Calculated properties

When CaN₆ [Fddd, No. 70] is calculated with HSE06, the calculated largest spacing between adjacent energy levels near the Fermi level is 4.781 eV and the calculated HOMO-LUMO energy gap ΔE_HL is 4.781 eV.
When Mg₁₄NiSn [P6̄m2, No. 187] is calculated with r2SCAN, the DOS near E_F (about ±0.4 eV) is 0.349 states/eV per atom.
When a neutral O self-interstitial in ScSi₂TaO₈ [I4̄, No. 82] (periodic cell with 24 atoms) is calculated with mBJ, the calculated largest spacing between adjacent energy levels near the Fermi level is 4.666 eV and the calculated HOMO-LUMO energy gap ΔE_HL is 4.666 eV.
When a (0001) surface slab of CoNi₃Cu₂ (roughly 12 Å in thickness, outermost Ni sites occupied by Pt) is calculated with MS1, the DOS near E_F (about ±0.2 eV) is 0.697 states/eV per atom and the largest on-site spin moment is 1.922 Bohr magnetons.